Calculated properties

monoclinic NaBaCd2GeBi (P21/m); r²SCAN+rVV10; average volume per atom: 27.6 Å^3/atom
full-Heusler Co2CrSi; r2SCAN meta-GGA; shear modulus: 114 GPa; Young's modulus: 296 GPa
MgVSiO4 (Pnma); r2SCAN meta-GGA; volumetric mass density: 3.75 g/cm^3; decomposition energy (negative if stable): 11 meV atom⁻¹; atomization energy per atom: 6.04 eV atom⁻¹
triclinic Ca2Ga(CN3)(CN2) (P1); r2SCAN meta-GGA; net spin moment: 0.00 μ_B/atom
tetragonal Hf3W2Tc4Zn (P4mm); a learned potential, on a structure that the potential relaxed and DFT didn't; MLIP-relaxed volume (no DFT relaxation): 16.41 Å^3/atom; MLIP formation energy (MLIP-relaxed structure, no DFT relaxation): -0.256 eV atom⁻¹; ML-potential decomposition energy (negative if stable, structure relaxed by the potential and not by DFT): 82 meV atom⁻¹
cubic Ti6Mn23 (Fm-3m), double counting: fixed, bands: pbesol, kelvin: 600; PBEsol+DMFT at 600 K with a fixed double counting; magnetic-ion contribution to the states at the poorer edge of the DMFT gap (0 if there is no gap or a wide band sets it): 0.00 %; DMFT lasting moment m averaged over the Mn sites: 1.82 μB
cubic ScPdAs(331) surface (F-43m); r2SCAN meta-GGA (remark: may be polar); surface energy per unit area: 1.52 J/m^2
D03 Fe3Ga(100) surface; r2SCAN meta-GGA; surface energy per unit area: 2.07 J/m^2
PaMn2GaGe (I4mm); r2SCAN meta-GGA; volumetric mass density: 9.00 g/cm^3; decomposition energy (negative if stable): 1 meV atom⁻¹; atomization energy per atom: 4.27 eV atom⁻¹; N(EF): 0.66 per eV per atom
orthorhombic AgSi3As5 (C2221); r²SCAN+rVV10; net spin moment: 0.00 μ_B/atom
Co2Be (I4/mmm), (109) surface; r2SCAN meta-GGA; workfunction: 5.03 eV
rhombohedral Mn3CoGe4 (R3); r2SCAN meta-GGA; net spin moment: 1.05 μ_B/atom